formula & case & functional & remark & result \\
\hline
amorphous nickel-molybdenum-boron (56 at.% Ni, 21 at.% Mo and 23 at.% B) & - & r2SCAN & a learned potential made the glass & harmonic vibrational heat capacity per unit mass at 500 K 0.422 kJ/(kg K); harmonic vibrational heat capacity per unit mass at 600 K 0.430 kJ/(kg K) \\
melt-quenched amorphous Hf-Ti-Zr-Sc-O (cation ratio Hf:Ti:Zr:Sc = 49:23:16:12) & - & r2SCAN+rVV10 & a learned potential made the glass & mean Z*_Hf 5.10 e; mean Z*_O -2.52 e; mean Z*_Sc 3.94 e; mean Z*_Ti 4.78 e; mean Z*_Zr 5.19 e \\
amorphous Sc2O3 & Ge on Sc's site & HSE06 & this method failed its lab check; a learned potential made the glass & std. dev. of the +1/0 charge transition level (above VBM, over sites) 0.18 eV; std. dev. of the 0/-1 charge transition level (above VBM, over sites) 0.11 eV; std. dev. of the +1/-1 charge transition level (above VBM, over sites) 0.10 eV \\
amorphous tungsten-yttrium (53 at.% W and 47 at.% Y) & - & r2SCAN & a learned potential made the glass; the alloy has partly unmixed & harmonic vibrational heat capacity per unit mass at 100 K 0.138 kJ/(kg K); harmonic vibrational heat capacity per unit mass at 150 K 0.159 kJ/(kg K); harmonic vibrational heat capacity per unit mass at 200 K 0.167 kJ/(kg K); harmonic vibrational heat capacity per unit mass at 250 K 0.171 kJ/(kg K); harmonic vibrational heat capacity per unit mass at 300 K 0.174 kJ/(kg K); harmonic vibrational heat capacity per unit mass at 400 K 0.176 kJ/(kg K) \\